First-principles data

When H on C's site in 4H-SiC [P63mc] (site 2a at 0 0 0.19) is calculated with r2SCAN with HSE06 band edges (remark: further charges may be stable), the emission width at 300 K (hole capture at charge 0) is 0.46 eV.